When O solute at the fcc Rh Σ5 (001) twist boundary (boundary loaded with 1.38 solute atoms per nm²) is calculated with RPBE (remark: the same calculation in r2SCAN missed its lab check), the impurity segregation energy at its preferred segregation site, relative to its preferred site in bulk rhodium (negative if bound) is -1.03 eV.